Compound  Symmetry  System  Method  Calculated VBM–CBM gap [eV]
In2BrCl  No. 47  3 + 3 superlattice  DFT-PBEsol  0.85
In3Ga3P4As2  No. 21  2 + 2 superlattice  GW (G0W0@r2SCAN)  1.45